Calculated properties

At the PBEsol level, the band of the Hf-O stretch of O bonded to Hf and Si (mixed with the Si-O stretch of O bonded to Hf and Si; one mode per cell) at the reacting site after the step Hf-O-H* + SiH3(NiPr2) → Hf-O-SiH3* + HNiPr2 (earlier: HfCl4 binds at O-H and loses Cl as HCl, then H2O replaces the grafted group's Cl with OH, releasing HCl (three times)) on low-cristobalite SiO2(101) (single-silanol coverage: 4.9 nm⁻²) (1.6 nm² cell) (remark: not checked against measurements; the product may have lower forms; less sure, as it couples to atoms that were held; rough, from few k-points) shows an infrared band strength per cell, summed over the two in-plane axes of 13 km/mol.